Computed values

Calculations on Zr(NMe2)4 adsorbed on amorphous SiO2 with 4.1 OH per nm² (associative (non-dissociative) adsorption at 0.69 nm⁻²) with r²SCAN+rVV10 (remark: one small patch, and a learned potential made the glass; the surface is metastable, as it has a lower form; at best metastable, as a reacted form is lower in r2SCAN+rVV10) yield an E_def,surf of 1.92 eV, an adsorbate contribution to the deformation energy of 0.96 eV, an interaction energy of the strained adsorbate and surface in the distortion/interaction analysis of -3.99 eV and a nonlocal dispersion contribution to the adsorption energy of -0.81 eV.